compound & system & method & remark & indium-115 quadrupolar coupling C_Q [MHz] & electric field gradient asymmetry parameter \\
\hline
amorphous indium gallium oxide with an atomic In:Ga ratio of 1:5 & In atom (with a share of the trapped electrons; neighbours O at 2.18, 2.19, 2.19, 2.21 and 2.53 Å; nearest metal In at 2.86 Å; 3.7 Å from the defect) at interstitial H (charge -1; as a hydroxyl; nearest metals Ga at 2.5 Å, Ga at 2.6 Å, Ga at 2.8 Å, Ga at 3.0 Å and Ga at 3.2 Å) & r²SCAN & such values missed their lab check, which had only other elements; a learned potential made the glass; metals trap two of the electrons, and in HSE06 such forms are almost never as stable as charge +1; includes a lasting rearrangement of the glass & 185 & 0.53 \\
amorphous In-Ga-Zn oxide (In:Ga:Zn = 5:1:6) & In atom (bonded to 5 O; 3.33 Å from the defect) at interstitial H (charge +1; as a hydroxyl; nearest metals Ga at 2.4 Å, In at 2.6 Å, Zn at 2.9 Å, In at 3.1 Å and In at 3.2 Å) & r²SCAN & such values missed their lab check, which had only other elements; a learned potential made the glass; the sign means little, as η is near 1 & 177 & 0.94 \\